Simulation summary

| Crystal | Space group | System | Theory | Remark | Electron effective mass [m₀] |
|---|---|---|---|---|---|
| YScTa2Ir4Sb4 | P21 | 2 + 2 superlattice | r2SCAN | - | 0.65 |
| 3R-CuGaO$_{2}$ | - | - | r2SCAN | - | 0.49 |
| CaMgTaN3 | C2 | - | PBEsol | - | 0.54 |
| Br$_{2}$HLu | P6$_{3}$/mmc, No. 194 | - | LDA | doubtful | 0.71 |
| As$_{4}$BeGe$_{2}$Hg | I$\bar{4}$, No. 82 | - | EV93 | - | 0.05 |
| AgCuO$_{4}$Y$_{2}$ | P$\bar{3}$m1, No. 164 | 2 + 2 superlattice | PBEsol | - | 1.03 |
| AsPSnZn | P$\bar{4}$, No. 81 | 2 + 2 superlattice | r2SCAN | - | 0.06 |
| Fe4Ti2SiGe | P4/mmm | 1 + 1 superlattice | r2SCAN | doubtful | 1.33 |